First-principles data

- UZrC2 (#227), neutral vacant C site: r2SCAN meta-GGA total magnetic moment change ΔM upon vacancy formation -2.8 μ_B
- Zn2Mn6Sb16O33 (#1), neutral vacant O site: r2SCAN+U total magnetic moment change ΔM upon vacancy formation 0.00 μ_B
- SmAgTe2 (#156), neutral vacant Te site: r2SCAN+rVV10 (remark: 4f moments left out) total magnetic moment change ΔM upon vacancy formation 0.00 μ_B
- Sc3HfSiO4(AsO4)3 (P-4m2), neutral O vacancy: r2SCAN meta-GGA total magnetic moment change ΔM upon vacancy formation 0.00 μ_B
- CdGa35Al3N39 (R3), neutral N vacancy: r2SCAN meta-GGA total magnetic moment change ΔM upon vacancy formation 0.00 μ_B
- BaAc2S4 (#122), neutral vacant S site: r2SCAN+rVV10 total magnetic moment change ΔM upon vacancy formation 0.00 μ_B
- Ir2Ga (#123), neutral vacant Ir site: r2SCAN meta-GGA total magnetic moment change ΔM upon vacancy formation 0.00 μ_B
- UTaC2 (R-3m), neutral C vacancy: r2SCAN meta-GGA total magnetic moment change ΔM upon vacancy formation 1.31 μ_B